Calculated properties

According to HSE06, SrRhPdP2 (100) (I-4m2) (4.1 Å film) has a density of states N(E) averaged over approximately E_F ± 0.2 eV of 0.491 states/eV per atom.